Calculations on intermetallic PdPtAgZn [P4mm, no. 99] with r2SCAN yield a nearest-neighbour bond length d(Pd–Zn) of 2.60 Å, a nearest-neighbour bond length d(Pt–Zn) of 2.61 Å and a nearest-neighbour bond length d(Pd–Ag) of 2.84 Å.
With r2SCAN, we obtain for magnesium ruthenium germanide (Mg2RuGe2) [C2/m, no. 12] a nearest-neighbour bond length d(Ru–Ge) of 2.39 Å and a nearest-neighbour bond length d(Mg–Ge) of 2.79 Å.
With r2SCAN+rVV10, we obtain for Ba4AsSe3 [I4/mmm, no. 139] a nearest-neighbour bond length d(Ba–Se) of 3.28 Å and a nearest-neighbour bond length d(Ba–As) of 3.30 Å.
With r2SCAN, we obtain for Y2MoCoSi2C [Cm, no. 8] a nearest-neighbour bond length d(Co–C) of 1.82 Å, a nearest-neighbour bond length d(Mo–C) of 1.92 Å, a nearest-neighbour bond length d(Co–Si) of 2.32 Å and a nearest-neighbour bond length d(Y–C) of 2.58 Å.